DFT results

Within PBE0-D3(BJ) on r2SCAN+rVV10 geometries, the reaction Si-C + H2 → Si-H + H-C of one molecule with one Si-C bond in Si$_{40}$C$_{44}$H$_{60}$ model of a-SiC:H at 42 at% H (mean of representative bonds, n = 3) (remark: the same calculation in r2SCAN+rVV10 missed its lab check on reaction energies; the glass is a bond-switching model) is found to have a reaction energy relative to the gas-phase molecule and the pristine glass (negative = exothermic) of 0.53 eV.

An O atom (bonded to 4 Zn; 3.44 Å from the defect) at interstitial H (charge +1; as a hydroxyl; nearest metals Zn at 2.2 Å, Zn at 2.3 Å, In at 2.7 Å, In at 2.8 Å and Zn at 2.9 Å) in amorphous In-Zn mixed oxide with a molar In-to-Zn ratio of 1:3 was studied in DFT-r2SCAN (remark: such values missed their lab check; a learned potential made the glass), where its ¹⁷O quadrupole coupling constant (C_Q) equals 1.97 MHz and its electric field gradient asymmetry parameter equals 0.41.